Simulation summary

GeSi5N8 (F-43m), ε_[111] = +0.8%, uniaxial
functional: r2SCAN+D3(BJ)-ATM
E_strained − E_unstrained: 1.252 meV/atom
uniaxial stress (+ tensile, − compressive): 5.918 GPa

GaAlB2As4 (Amm2)
functional: optB86b-vdW
V/N: 18.3 A^3/atom